DFT results

When Cl_S in Zn3P2S8 (space group P-4n2) (Wyckoff site 8i, x = 0.03, y = 0.24, z = 0.37) is calculated with r²SCAN with HSE06 band edges (remark: further charges may be stable), the transition level above valence band (+1/-1) is 1.73 eV and the transition level below conduction band (+1/-1) is 1.72 eV.